When cubic Mo₃Si(110) with a rock-salt ErAs(100) overlayer is calculated with r²SCAN+rVV10, the work of separation is 2.63 J/m², the shortest distance across is 2.46 Å and the contact potential is 0.152 eV. When R-3m PtCoO2(01-12) on Cmcm TiSi2(001) is calculated with r²SCAN+rVV10, the work of separation is 2.78 J/m², the shortest distance across is 1.72 Å and the contact potential is 0.397 eV. We ran r²SCAN on Ti2C (Pnma) and found that its formation energy is -0.73 eV per atom. When grossite CaAl₄O₇(100) with a cubic LuRh₂(111) overlayer is calculated with r²SCAN+rVV10 (remark: this method failed a lab check: work of separation), the work of separation is 1.98 J/m². We ran r²SCAN+rVV10 with HSE06 band edges on P42/nmc ZrO2(100) on F-43m InAs(110) and found that its valence offset (film less substrate) is -3.29 eV and its conduction offset (film less substrate) is 2.11 eV. We ran r²SCAN+rVV10 with HSE06 band edges on an orthorhombic CuSbS₂(001)/tetragonal Ca₂ZnN₂(110) stack and found that its valence offset (film less substrate) is -0.822 eV and its conduction offset (film less substrate) is -0.781 eV. When trigonal MgCl₂(0001) with a cubic Rb₂PtCl₆(111) overlayer is calculated with r²SCAN+rVV10, the work of separation is 0.199 J/m², the shortest distance across is 3.63 Å and the interface dipole is 0.145 eV. We ran r²SCAN+rVV10 on cubic GaSb(110) with a cubic YIr₂(110) overlayer and found that its shortest distance across is 2.43 Å and its interface dipole is 0.0772 eV. When 4H-SiC covered by Nb₀.₇Ge₀.₃O₂.₃₅ is calculated with dielectric-dependent PBE0 (remark: a learned potential made the glass), the computed insulator gap is 5.84 eV. We ran r²SCAN+rVV10 on cubic ScN(100) with a cubic ZnS(110) overlayer and found that its work of separation is 0.606 J/m², its shortest distance across is 2.12 Å and its interface dipole is 1.59 eV. When Fm-3m Al(110) on Pmmn RuB2(110) is calculated with r²SCAN+rVV10, the work of separation is 2.72 J/m², the shortest distance across is 2.32 Å and the contact potential is -1.30 eV. When In(101) on a La₂SiO₅(1̄01) substrate is calculated with r²SCAN+rVV10, the spacing is 2.28 Å. We ran r²SCAN with HSE06 band edges on a Zn₃Ti/HfO₂ stack (remark: a learned potential made the glass; doubtful) and found that its hole barrier is 4.15 eV. When Cr/GaAs(001) is calculated with r²SCAN with HSE06 band edges (remark: this method failed a lab check: a barrier's change between two contacts on one III–V crystal; this method failed a lab check: a barrier's change between two nitrides or other such compounds on Si or Ge), the electron barrier is 0.641 eV and the hole barrier is 0.584 eV. When Cr on GaAs is measured, the Schottky barrier for electrons is 0.82 eV (300 K, n-type, highest reported value) and the Schottky barrier for holes is 0.56 eV (single crystal, (100) face, p-type, I-V). When rhombohedral La₄Ti₃O₁₂(011̄2) with a tetragonal V₃B₂(100) overlayer is calculated with r²SCAN+rVV10 (remark: this method failed a lab check: work of separation), the work of separation is 2.33 J/m². When P-421m BaTe3(101) on R-3m RbPrSe2(0001), fit 3 is calculated with r²SCAN+rVV10 with HSE06 band edges (remark: 4f levels left out), the valence offset (film less substrate) is -0.236 eV and the conduction offset (film less substrate) is -1.37 eV.